DFT results

Within r2SCAN, Sr5Al2F16 in Ccce is found to have an energy above the convex hull of 0.0 meV/atom, an E_coh of 5.44 eV atom⁻¹ and a calculated density of 4.03 g/cm³.

Within HSE06+SOC, Y6PdBr10 in P-1 is found to have an intrinsic Seebeck coefficient at 600 K with DOS scattering of -397 μV K⁻¹ and an intrinsic Seebeck coefficient at 900 K with DOS scattering of -305 μV K⁻¹.

Within r²SCAN+U, MgVO3 in Pnma is found to have a phonon cutoff frequency of 766 cm^-1, a frequency of the highest longitudinal optical (LO) mode at the Γ point of 765 cm^-1, a mean vibrational frequency of 381 cm^-1, a Debye temperature from the mean phonon frequency of 730 K, a widest phononic band gap of 66 cm^-1 and a zero-point energy (ZPE) of 70.8 meV/atom.

RbTlSiS3 in C2/m was studied in r²SCAN+rVV10, where its average phonon frequency of the Rb atoms equals 69 cm^-1, its average phonon frequency of the Tl atoms equals 45 cm^-1, its average phonon frequency of the Si atoms equals 387 cm^-1 and its average phonon frequency of the S atoms equals 224 cm^-1.

perovskite SrBiO3 was studied in r2SCAN, where its hole polaron binding energy (Fröhlich model) equals 108 meV and its binding energy E_b of the Frohlich electron polaron equals 58 meV.

Within r²SCAN+U, KCr3O8 in C2/m is found to have a phonon cutoff frequency of 1039 cm^-1 and a frequency of the highest longitudinal optical (LO) mode at the Γ point of 1036 cm^-1.

Within r²SCAN+rVV10 and r²SCAN, Cu2In2Te3S in C2 (remark: signs depend on the cell's orientation) is found to have a piezoelectric matrix element e34 (stress-charge form) of 0.09 C m⁻² and a piezoelectric matrix element e36 (stress-charge form) of 0.03 C m⁻².

Rb2Ba3Cu2Sb2S10 in C2/m was studied in r²SCAN+rVV10, where its 1D u_rms(Rb) at 0 K equals 0.055 angstrom, its 1D u_rms(Ba) at 0 K equals 0.043 angstrom, its 1D u_rms(Cu) at 0 K equals 0.055 angstrom, its 1D u_rms(Sb) at 0 K equals 0.041 angstrom and its 1D u_rms(S) at 0 K equals 0.059 angstrom.